dangling-bond center P2O≡In• near the interface between Al2O3 and an In-terminated InP(001) substrate, 0.4 Å into the InP from interface 2, the lower cation-terminated (001) face of InP against Al2O3, total charge 0, reaction: In• + H2O → In-OH + H
functional: r2SCAN
remark: one path at one site in one model; the released atom ends up bonded, not free; not checked against measurements
TS energy referenced to the separated reactants, neutral dangling bond and gas-phase H2O: 0.73 eV